{"formula": "La2Zn3Al", "sg": "Cm", "xc": "SG4", "formation energy per atom [eV/atom]": -0.38}
{"formula": "Re4Nb", "sg": "I4/mmm", "xc": "DFT-r2SCAN", "product of resistivity and electron mean free path along the c direction [10⁻¹⁶ Ω m²]": 7.223}